DFT results

Formula & Symmetry & Case & Functional & Remark & Result \\
\hline
CuCoSi4 & R-3m, #166 & - & PBEsol & - & lattice constant a 3.853 angstrom; cell length c 18.82 angstrom; density 4.833 g/cm3; average nearest-neighbor distance 2.312 angstrom; minimum interatomic distance 2.274 angstrom \\
NbSnS2Se2 & P3m1 & Ta substituting for Nb, 1 in 4 & optB88-vdW & - & DOS near E_F (about ±0.4 eV) 0.388 states/eV per atom \\
ordered In0.5Ga0.25Al0.25Sb0.75As0.25 & Amm2, #38 & - & PBE+D3(BJ) & - & enthalpy of formation -0.1 eV atom⁻¹ \\
InAlGa2O6 & R3 & - & LDA & doubtful: it includes the strain energy of another functional's geometry & formation energy referenced to the R3 phases of InAl3O6 and InGa3O6 3.042 meV/atom \\
MoZrN2 & P-6m2, #187 & (11-20) surface, 8.9 Å thick layer & PBE & doubtful: it includes the strain energy of another functional's geometry & surface formation energy 2.0 J/m^2 \\
PbSnSSe & R3m & (11-20) surface, 6.3 Å film & WC & - & surface formation energy 0.6 J/m^2 \\
Cu3Co2 & Immm, #71 & (001) surface, 12.2 Å thick layer & PBEsol & - & theoretical VBM–CBM gap 0.0 eV \\
ordered Sn0.0625Ge0.0625Si0.875 & P-42m, #111 & neutral Ge antisite on the Si site (site 4 of 5), 32-atom simulation cell, with respect to the elemental phases & PET-OMat-S (machine-learned potential) & - & ΔE_f 0.0 eV \\
PdTeSe & P3m1, #156 & (11-20) surface, 7.9 Å thick layer & PBE & - & DOS near E_F (about ±0.2 eV) 0.517 states/eV per atom \\
MoW2S6 & Cm, #8 & atomically thin sheet, layer count 2 & PBE+D3(BJ) & doubtful & CBM depth below vacuum 3.9 eV \\
ScZnInO4 & R3m & (11-20) surface, 8.6 Å film & PBE & - & average nearest-neighbor distance 2.011 angstrom; film thickness measured between the outermost atomic centers 7.036 angstrom; minimum interatomic distance 1.906 angstrom \\
Ba2NbSnO6 & P4/mmm & neutral Ba vacancy, 30-atom cell, from the pure elements & PBEsol & - & ΔE_f 2.9 eV \\
Heusler MnCo2Si & Fm-3m, #225 & Hg substitutional on Si, substitution level 1/8 & PBEsol & - & ΔE_sub 3.0 eV \\
Co2NbSbS2 & Pmn21, #31 & - & PBEsol & - & lattice constant a 3.625 angstrom; cell parameter along the b axis 9.300 angstrom; cell length c 5.657 angstrom \\
Cu3Au-type PtNi3 & - & - & PBE & - & DOS near E_F (about ±0.4 eV) 1.467 states/eV per atom; spin polarization P close to the Fermi level -52.48 %; max. atomic spin moment m_s 0.710 Bohr magnetons \\
C2/c FeSiO3 clinopyroxene & - & (001) surface, 5.0 Å thick layer & LDA & - & magnetic moment per atom 0.8 μ_B/atom \\